Computed values

According to GFN1-xTB (tight binding), GeC (space group R-3m) (+3% biaxial strain in the (10-10) plane, other dimensions held) has a strain energy Es of 24.98 meV atom⁻¹ and a half-trace of the in-plane stress tensor (compression negative) of 9.502 GPa.